Computed values

Compound; Symmetry; System; Method; Remark; Result
MoNbN2; Pmm2; C dopant on a N site (C_N) (next to 2 Mo and 4 Nb), doped with 6.25% carbon; PW91; -; mean density of states in a window of roughly ±0.4 eV centred on EF 0.365 states/eV per atom
cubic Ag2O; Pn-3m; (111) surface, 10.9 Å film; DFT-PBEsol; -; "avg. NN distance rNN 2.040 Å; z_max − z_min of the slab's atomic positions 9.482 Å; minimum nearest-neighbour distance 2.012 Å"
B-type scandia; C2/m; (1 0 0) slab, slab thickness = 17.2 Å; DFT-PBEsol; -; electron affinity χ 2.46 eV
selenium; P3121; neutral O in an interstitial position (O_i), 27-atom cell, chemical potentials of the pure elements; SevenNet-l3i5+D3(BJ) (machine-learned potential); -; formation enthalpy -0.09 eV
TaNbO5; Pm; Mo substituting for Nb, 1 in 4; DFT-PBE; -; substitution energy E_sub 3.06 eV
ordered AlTe0.5Se0.5; R3m; freestanding sheet, number of layers: 3; PBE+D3(BJ); -; cleavage energy 0.30 J/m2
ordered KBr0.75Cl0.25; Im-3m; neutral Br vacancy defect (Vac_Br), 32-atom cell, chemical potentials of the pure elements; DFT-r2SCAN; doubtful: it includes the strain energy of another functional's geometry; formation enthalpy 4.59 eV
GaSc5N6; P-3m1; neutral N vacancy defect (Vac_N) (site 3 of 3), 48-atom cell, chemical potentials of the pure elements; r2SCAN+D3(BJ)-ATM; doubtful: it includes the strain energy of another functional's geometry; formation enthalpy 2.75 eV
ordered Sc0.6In0.2Al0.2N; I4mm; (1 1 0) slab, slab thickness = 6.7 Å; DFT-PBEsol; -; ionization potential (IP) 3.90 eV
Ir3Ge7-type molybdenum antimonide; -; As dopant on a Sb site (As_Sb) (4-fold site), doped with 7.14% arsenic; DFT-PBE; -; "lattice constant a 9.613 Å; average distance from the impurity site to the 4 nearest atoms 2.756 Å; change in average atomic volume -1.424 %"
ordered Zr0.5Ti0.5S2; P21/m; (0 1 0) slab, slab thickness = 3.7 Å; DFT-PBE; doubtful: it includes the strain energy of another functional's geometry; γ_surf 0.16 J/m2
ordered PbS0.5Te0.5; R-3m; (11-20) slab, slab thickness = 4.4 Å; WC; -; theoretical Eg 1.42 eV